Formula; Symmetry; System; Functional; Result
CsKNb2N4; F-43m; -; DFT-HSE06; "ρ_calc 3.993 g cm⁻³; average nearest-neighbor distance ⟨dNN⟩ 2.349 Å; unit-cell edge length a 8.830 Å; mean separation ⟨d⟩ between niobium and its 4 closest neighbors 1.912 Å"
AlGaS2Te; No. 44; superlattice, 1/1 stacking; AM05; atomic volume 25.5 Å^3/atom
Mo4Rh2CoNi; No. 25; superlattice, 1/1 stacking; DFT-r2SCAN; "power reflection coefficient at 589 nm 62.22 %; RI at 589 nm 4.651; extinction coefficient k at 589 nm 4.160; RI at 193 nm 1.033; extinction coefficient k at 193 nm 2.745"
TaTiSi; No. 127; superlattice, 1/1 stacking; DFT-HSE06; calculated Eg 0.00 eV
Nb2V2PdIn; No. 65; superlattice, 1/1 stacking; PET-OMAD-S (machine-learned potential); atomic volume 16.0 Å^3/atom
LaAuInGa2; No. 44; -; vdW-DF; DOS within ~0.4 eV of EF 0.331 states/eV per atom
NbMoAs4; No. 10; superlattice, 1/1 stacking; rev-vdW-DF2; DOS within ~0.4 eV of EF 0.371 states/eV per atom
Ti2AgAu; No. 10; superlattice, 4/4 stacking; EAM (force field); atomic volume 17.8 Å^3/atom
AgAuAl2; Pm; 1 + 1 superlattice; DFT-HSE06; calculated Eg 0.00 eV
La2FeRuGe2; No. 11; superlattice, 2/2 stacking; MACE-MPA-0 (machine-learned potential); atomic volume 21.7 Å^3/atom
Cs2BiSbS4; P3m1; 3 + 3 superlattice; DFT-r2SCAN; effective mass of electrons 0.28 m0
ZnGa2S4; No. 111; -; DFT-r2SCAN; atomic volume 20.7 Å^3/atom